DFT results

Within transition-state theory on rev-vdW-DF2//r²SCAN+rVV10 (no better than guessing on published processes), the initial uptake of HfCl4 after the inhibitor aniline (100 Pa; a layer with a one-molecule gap in each cell wherever it stays) on clean Mo(110) surface versus an a-SiO$_2$ surface with 4.1 OH groups per nm² (precursor pressure of 10 Pa) (remark: this method missed its lab check on sticking probabilities; first steps on ideal surfaces, not a film's selectivity; one patch of a glass that a learned potential made; the slab has a lower form; this approach missed its lab check on selectivity; uptake on Mo(110) may be too high) is found to have a log10 of the uptake rate ratio of Mo(110) to SiO$_2$ at 150 °C of 0.1, a log10 of the uptake rate ratio of Mo(110) to SiO$_2$ at 250 °C of 0.4 and a log10 of the uptake rate ratio of Mo(110) to SiO$_2$ at 350 °C of 1.0.